compound & symmetry & method & remark & ΔE$_{f}$ [eV per atom] \\
\hline
NbTaScLuO$_{8}$ & P2, No. 3 & SevenNet-0 (machine-learned potential) & - & -3.19 \\
Ag$_{6}$AsPS$_{6}$ & R3, No. 146 & AM05 & doubtful: it includes the strain energy of another functional's geometry & -0.04 \\
AgScSrSeTe$_{2}$ & Cmcm, No. 63 & DFT-HSE06 & - & -1.38 \\
Sr3CaHf4Sb8 & R-3m & PET-OMat-S (machine-learned potential) & - & -0.71 \\
ZnAgPd$_{2}$ & P4/mmm, No. 123 & DFT-HSE06 & - & -0.49 \\
ordered Zn$_{0.625}$Hg$_{0.375}$Se$_{0.5}$Te$_{0.5}$ & Cm, No. 8 & DFT-PBEsol & - & -0.35 \\
Pb$_{4}$BaS$_{5}$ & Immm, No. 71 & MS1 & doubtful: it includes the strain energy of another functional's geometry & -0.84 \\
ZrPtZn2 & F-43m & SevenNet-l3i5 (machine-learned potential) & - & -0.56 \\
PtIrSi & F$\bar{4}$3m, No. 216 & OFR2 & doubtful: it includes the strain energy of another functional's geometry & -0.67 \\
Co10RhRuMo2W2 & Imm2 & DFT-PBEsol & - & -0.11 \\
AgLi$_{3}$O$_{4}$ & Pmmm, No. 47 & DFT-HSE06 & doubtful: it includes the strain energy of another functional's geometry & -0.82 \\
GaNi$_{5}$Se$_{2}$ & I4/mmm, No. 139 & optB86b-vdW & doubtful: it includes the strain energy of another functional's geometry & -0.34 \\